{"compound": "InAlO3", "space_group": "Cm", "method": "SevenNet-l3i5 (machine-learned potential)", "atomic volume [Å^3/atom]": 12}
{"compound": "monoclinic titanium orthosilicate (TiSiO₄)", "space_group": "C2", "method": "PET-OMat-S (machine-learned potential)", "atomic volume [Å^3/atom]": 21}
{"compound": "In3ScO6", "space_group": "R3", "method": "SevenNet-0 (machine-learned potential)", "atomic volume [Å^3/atom]": 13}
{"compound": "orthorhombic lead bromide (PbBr₂)", "space_group": "Pnma", "method": "LDA", "atomic volume [Å^3/atom]": 33}
{"compound": "trigonal GaAl₂Sb₃", "space_group": "P3m1", "method": "r²SCAN", "atomic volume [Å^3/atom]": 29}
{"compound": "rhombohedral Ti₃InO₆", "space_group": "R3", "method": "PBEsol", "atomic volume [Å^3/atom]": 11}
{"compound": "triclinic SnGeSi₄", "space_group": "P1̄", "method": "r²SCAN", "atomic volume [Å^3/atom]": 23}
{"compound": "FePdB2", "space_group": "Pmn21", "method": "PBE", "atomic volume [Å^3/atom]": 9}